DFT results

CaBe₂Sb₂ [P3̄m1, #164], element: Sb; a learned potential, harmonic, on a structure that the potential relaxed and DFT didn't; lowest optical phonon at Γ (negative if imaginary) by a learned potential: 50 cm⁻¹; highest phonon at Γ without the LO shift by a learned potential: 425 cm⁻¹; lowest phonon among the waves that double the cell (negative if imaginary) by a learned potential: -14 cm⁻¹; most imaginary phonon (negative, or 0 if there is none) by a learned potential: -14 cm⁻¹; top of the phonon spectrum by a learned potential: 461 cm⁻¹
Ba₂LaI₂Br₅ [P2₁/m, #11]; a learned potential, harmonic, on a structure that the potential relaxed and DFT didn't; lowest optical phonon at Γ (negative if imaginary) by a learned potential: 11 cm⁻¹; highest phonon at Γ without the LO shift by a learned potential: 157 cm⁻¹; lowest phonon among the waves that double the cell (negative if imaginary) by a learned potential: 10 cm⁻¹; top of the phonon spectrum by a learned potential: 165 cm⁻¹; mean phonon frequency by a learned potential: 91 cm⁻¹; zero-point energy by a learned potential: 16.9 meV per atom
Cs₂BaBiH [P4/mmm, #123], element: Ba; PET-MAD, harmonic (on a structure that the potential relaxed and DFT didn't); lowest optical phonon at Γ (negative if imaginary) by a learned potential: -380 cm⁻¹; highest phonon at Γ without the LO shift by a learned potential: 783 cm⁻¹; lowest phonon among the waves that double the cell (negative if imaginary) by a learned potential: -347 cm⁻¹; most imaginary phonon (negative, or 0 if there is none) by a learned potential: -380 cm⁻¹; top of the phonon spectrum by a learned potential: 899 cm⁻¹
BiB₃S₆ [Cc, #9]; a learned potential, harmonic, on a structure that the potential relaxed and DFT didn't; lowest optical phonon at Γ (negative if imaginary) by a learned potential: -8 cm⁻¹; highest phonon at Γ without the LO shift by a learned potential: 988 cm⁻¹; lowest phonon among the waves that double the cell (negative if imaginary) by a learned potential: -17 cm⁻¹; most imaginary phonon (negative, or 0 if there is none) by a learned potential: -17 cm⁻¹; top of the phonon spectrum by a learned potential: 998 cm⁻¹
MgPt₂Be [P4/mmm, #123], element: Pt; a learned potential, harmonic, on a structure that the potential relaxed and DFT didn't; lowest optical phonon at Γ (negative if imaginary) by a learned potential: 71 cm⁻¹; highest phonon at Γ without the LO shift by a learned potential: 436 cm⁻¹; lowest phonon among the waves that double the cell (negative if imaginary) by a learned potential: 53 cm⁻¹; most imaginary phonon (negative, or 0 if there is none) by a learned potential: 0 cm⁻¹; top of the phonon spectrum by a learned potential: 443 cm⁻¹; mean phonon frequency by a learned potential: 227 cm⁻¹
Ti₂TaGe [P4/mmm, #123]; a learned potential, harmonic, on a structure that the potential relaxed and DFT didn't; lowest optical phonon at Γ (negative if imaginary) by a learned potential: 151 cm⁻¹; highest phonon at Γ without the LO shift by a learned potential: 259 cm⁻¹; lowest phonon among the waves that double the cell (negative if imaginary) by a learned potential: 85 cm⁻¹; most imaginary phonon (negative, or 0 if there is none) by a learned potential: 0 cm⁻¹; top of the phonon spectrum by a learned potential: 297 cm⁻¹; mean phonon frequency by a learned potential: 189 cm⁻¹
Ba3GeO [Imma], element: Ba; PET-OMAD, harmonic, on a structure that the potential relaxed and DFT didn't; lowest optical phonon at Γ (negative if imaginary) by a learned potential: 9 cm⁻¹; highest phonon at Γ without the LO shift by a learned potential: 296 cm⁻¹; lowest phonon among the waves that double the cell (negative if imaginary) by a learned potential: -38 cm⁻¹; most imaginary phonon (negative, or 0 if there is none) by a learned potential: -38 cm⁻¹; top of the phonon spectrum by a learned potential: 309 cm⁻¹
Cs₂AgGaF₆ [C2/m, #12]; a learned potential, harmonic, on a structure that the potential relaxed and DFT didn't; lowest optical phonon at Γ (negative if imaginary) by a learned potential: 7 cm⁻¹; highest phonon at Γ without the LO shift by a learned potential: 575 cm⁻¹; lowest phonon among the waves that double the cell (negative if imaginary) by a learned potential: 6 cm⁻¹; most imaginary phonon (negative, or 0 if there is none) by a learned potential: 0 cm⁻¹; top of the phonon spectrum by a learned potential: 575 cm⁻¹; mean phonon frequency by a learned potential: 208 cm⁻¹